Sn3Sb4 [P63/m], at 1.5 GPa by GGA-PBEsol (remark: doubtful: the cell's symmetry or starting geometry may have kept it from a lower structure) → lattice constant a 10.29 Å, lattice constant c 4.171 Å, density 7.317 g/cm³, mean distance to the nearest neighbour 3.092 Å, shortest distance from Sn to its first shell of neighbours 3.107 Å, longest distance from Sn to its first shell of neighbours 3.190 Å